Computed values

Q: What does r²SCAN+U+rVV10 give for FeCrBr4 (Fdd2)?
A: The ρ is 4.63 g/cc and the E_hull (compound itself excluded from the hull) is 44 meV atom⁻¹.

Q: What does r²SCAN+rVV10 give for thallium palladium iodide (Tl₂PdI₄) (P2₁/c, monoclinic)?
A: The ρ is 6.84 g/cc and the cohesive energy is 2.64 eV atom⁻¹.

Q: What does r²SCAN+rVV10 give for AuInP₂S₆ (P3̄1c, trigonal)?
A: The ρ is 4.40 g/cc and the cohesive energy is 3.53 eV atom⁻¹.

Task: estimate the r²SCAN+U result for potassium vanadium fluoride (K₂VF₅) (P4/mmm, tetragonal).
Answer: ρ 2.71 g/cc and E_hull (compound itself excluded from the hull) 19 meV atom⁻¹

Q: What does DFT (r2SCAN) give for rubidium silver fluoride (RbAg₂F₇) (C2/c, monoclinic)?
A: The ρ is 4.37 g/cc, the E_hull (compound itself excluded from the hull) is -8 meV atom⁻¹ and the cohesive energy is 2.88 eV atom⁻¹.

Q: What does DFT (r2SCAN) give for Rb2TlGaF6 (P21/c) (no spin)?
A: The ρ is 5.13 g/cc and the cohesive energy is 3.98 eV atom⁻¹.

Q: What does r²SCAN+rVV10 give for cobalt titanium selenide (Co₃TiSe₄) (P4̄, tetragonal)?
A: The ρ is 5.33 g/cc and the cohesive energy is 4.38 eV atom⁻¹.

Task: estimate the DFT (PBE) result for manganese ruthenium nitride (Mn₃RuN) (P4̄m2, tetragonal).
Answer: ρ 8.26 g/cc, E_hull (compound itself excluded from the hull) 23 meV atom⁻¹, cohesive energy 4.90 eV atom⁻¹ and DOS at the Fermi level 0.81 per eV per atom

Q: What does r²SCAN+D4 give for Cd(OH)₂·H₂O (Cm, monoclinic)?
A: The ρ is 3.89 g/cc and the E_hull (compound itself excluded from the hull) is 32 meV atom⁻¹.

Task: estimate the DFT (r2SCAN) result for the Ca-Au-Al compound CaAuAl₃ (I4mm, tetragonal).
Answer: ρ 5.23 g/cc, E_hull (compound itself excluded from the hull) -25 meV atom⁻¹, cohesive energy 3.80 eV atom⁻¹ and DOS at the Fermi level 0.34 per eV per atom

Q: What does r²SCAN+rVV10 give for platinum tin telluride (PtSnTe) (Pmn2₁, orthorhombic)?
A: The ρ is 10.20 g/cc, the cohesive energy is 4.59 eV atom⁻¹ and the DOS at the Fermi level is 0.129 per eV per atom.

As measured, SnS2 (P-3m1) has a cohesive energy of 3.49 eV per atom (heats of formation). As measured, SnS2 (berndtite, P-3m1) has a density of 4.5 g/cm³ (synthetic).
Task: estimate the DFT (PBE) result for tin sulfide (SnS₂) (I4̄2d, tetragonal) (ISPIN = 1).
Answer: ρ 3.27 g/cc and cohesive energy 3.41 eV atom⁻¹

Q: What does DFT (r2SCAN) give for NpIrPtGaSi (Cmme, orthorhombic)?
A: The ρ is 13.40 g/cc, the cohesive energy is 5.84 eV atom⁻¹ and the DOS at the Fermi level is 0.505 per eV per atom.

Task: estimate the DFT (r2SCAN) result for chromium oxide (Cr₅O₈) (F4̄3m, cubic).
Answer: ρ 4.64 g/cc, E_hull (compound itself excluded from the hull) 153 meV atom⁻¹ and cohesive energy 5.31 eV atom⁻¹

Q: What does DFT (r2SCAN) give for LiPaN2 (Fm-3m)?
A: The ρ is 10.28 g/cc, the E_hull (compound itself excluded from the hull) is 262 meV atom⁻¹ and the cohesive energy is 5.73 eV atom⁻¹.

Task: estimate the DFT (r2SCAN) result for europium ruthenium germanide (EuRu₂Ge₂) (I4/mmm, tetragonal).
Answer: ρ 8.96 g/cc, E_hull (compound itself excluded from the hull) -115 meV atom⁻¹, cohesive energy 5.11 eV atom⁻¹ and DOS at the Fermi level 0.73 per eV per atom

Task: estimate the DFT (r2SCAN) result for Li₃B₂Cl₉ (P2₁, monoclinic).
Answer: ρ 1.87 g/cc, E_hull (compound itself excluded from the hull) 25 meV atom⁻¹ and cohesive energy 3.56 eV atom⁻¹

Q: What does DFT (r2SCAN) give for the Ti-V-Be compound TiVBe₄ (P3̄m1, trigonal)?
A: The ρ is 3.59 g/cc, the E_hull (compound itself excluded from the hull) is 7 meV atom⁻¹, the cohesive energy is 4.33 eV atom⁻¹ and the DOS at the Fermi level is 0.45 per eV per atom.

Q: What does DFT (r2SCAN) give for NiRuP (F-43m)?
A: The ρ is 8.29 g/cc, the cohesive energy is 5.37 eV atom⁻¹ and the DOS at the Fermi level is 0.42 per eV per atom.

Task: estimate the DFT (r2SCAN) result for iron nickel phosphide (FeNiP) (Pnma, orthorhombic).
Answer: ρ 7.41 g/cc, E_hull (compound itself excluded from the hull) 95 meV atom⁻¹, cohesive energy 4.57 eV atom⁻¹ and DOS at the Fermi level 0.36 per eV per atom

Task: estimate the DFT (PBE) result for LiHfIrGe (F-43m).
Answer: ρ 12.18 g/cc, E_hull (compound itself excluded from the hull) -39 meV atom⁻¹ and cohesive energy 5.50 eV atom⁻¹

Task: estimate the r²SCAN+rVV10 result for Mg₃PoSe₂ (I4̄m2, tetragonal).
Answer: ρ 4.18 g/cc, E_hull (compound itself excluded from the hull) 45 meV atom⁻¹ and cohesive energy 3.40 eV atom⁻¹

Task: estimate the r²SCAN+U result for CrBrCl (I4₁md, tetragonal).
Answer: ρ 3.53 g/cc and E_hull (compound itself excluded from the hull) 6 meV atom⁻¹

Q: What does r²SCAN+U give for manganese tantalum oxide (MnTaO₄) (P2/c, monoclinic)?
A: The ρ is 7.60 g/cc and the E_hull (compound itself excluded from the hull) is 5 meV atom⁻¹.

Task: estimate the r²SCAN+U result for potassium cobalt oxide (K₂CoO₃) (Imm2, orthorhombic).
Answer: ρ 2.91 g/cc and E_hull (compound itself excluded from the hull) 122 meV atom⁻¹

Task: estimate the r²SCAN+rVV10 result for TlLuOS (R-3m).
Answer: ρ 8.72 g/cc and cohesive energy 5.53 eV atom⁻¹

Q: What does r²SCAN+rVV10 give for rubidium silver selenide (Rb₂AgSe₂) (I4/mmm, tetragonal)?
A: The ρ is 4.65 g/cc, the E_hull (compound itself excluded from the hull) is 67 meV atom⁻¹ and the cohesive energy is 2.91 eV atom⁻¹.

Q: What does DFT (r2SCAN) give for europium yttrium aluminum oxide (EuYAl₂O₆) (Pmc2₁, orthorhombic)?
A: The ρ is 6.30 g/cc, the E_hull (compound itself excluded from the hull) is 6 meV atom⁻¹ and the cohesive energy is 6.51 eV atom⁻¹.

When GeSe (Pnma) is measured, the density is 5.6 g/cm³ and the cohesive energy is 642 kJ/mol (heats of formation).
Task: estimate the DFT (r2SCAN) result for rock-salt GeSe.
Answer: ρ 5.67 g/cc, E_hull (compound itself excluded from the hull) 100 meV atom⁻¹ and cohesive energy 3.34 eV atom⁻¹

Q: What does r²SCAN+rVV10 give for IrTeI (P2₁/c, monoclinic)?
A: The ρ is 9.04 g/cc, the E_hull (compound itself excluded from the hull) is 129 meV atom⁻¹ and the cohesive energy is 3.98 eV atom⁻¹.

Task: estimate the r²SCAN+rVV10 result for cesium technetium sulfide (Cs₄Tc₆S₁₃) (C2/c, monoclinic).
Answer: ρ 4.48 g/cc, E_hull (compound itself excluded from the hull) -39 meV atom⁻¹ and cohesive energy 4.60 eV atom⁻¹

In experiments on SiC (P63mc), the density is 3.2 g/cm³ (2H wurtzite, single crystal, X-ray density, X-ray diffraction). In experiments on SiC (phase not stated), the cohesive energy is 6.34 eV per atom (bulk 3D crystal).
Q: What does DFT (r2SCAN) give for wurtzite SiC?
A: The ρ is 3.22 g/cc, the E_hull (compound itself excluded from the hull) is -295 meV atom⁻¹ and the cohesive energy is 6.44 eV atom⁻¹.